DFT results

When InAl2Ga2PAs4 (Cm, No. 8) is calculated with HSE06 hybrid DFT, the calculated band gap is 1.81 eV.
We ran GGA-PBEsol on TiCoNi (Imma, No. 74) and found that its calculated band gap is 0.00 eV.